rhombohedral Li₄CdP₂ in #166, (11-20) facet, 10.9 Å thick by PBE+D3(BJ) → E_vac − E_CBM 3.38 eV
rhombohedral tungsten(IV) sulfide, sheet, 3-layer slab by DFT (LDA) (remark: doubtful) → E_vac − E_CBM 4.14 eV
chalcopyrite cadmium tin diarsenide, (110) facet, 8.7 Å thick by HSE06+D3(BJ) → E_vac − E_CBM 4.06 eV [experiment: CdSnAs2 (I-42d): electron affinity = 4.9 eV]
orthorhombic ordered Ge₀.₅Si₀.₅O₂ in #65, (010) facet, 9.2 Å thick by HSE03 → E_vac − E_CBM 4.99 eV
Pb2CdS2Se in P-3m1, (10-10) surface, 10.7 Å film by DFT (LDA) → E_vac − E_CBM 4.61 eV
rhombohedral B₂O₃ (diboron trioxide) in #167, sheet, 1-layer by HSE06@PBE → E_vac − E_CBM 1.07 eV
monoclinic Sn₃S₂Se₄ in #12, sheet, 2-layer slab by PBE+D3(BJ) → E_vac − E_CBM 5.26 eV
β-NbNO, (010) facet, 7.5 Å thick by DFT (r2SCAN) → E_vac − E_CBM 2.03 eV
orthorhombic LiGaS₂ (lithium gallium disulfide) in #31, (100) facet, 9.5 Å thick by HSE06@PBE → E_vac − E_CBM 3.34 eV
hexagonal tungstia in #191, (11-20) facet, 12.3 Å thick by DFT-PBE → E_vac − E_CBM 6.31 eV [experiment: WO3 (P21/c): electron affinity = 6.4 eV]
Bi₂Sb₂As₂Se₂Te₇, sheet by DFT-PBE (remark: doubtful) → E_vac − E_CBM 4.63 eV
ordered Sn₀.₅Ge₀.₅C, sheet by SCAN → E_vac − E_CBM 3.01 eV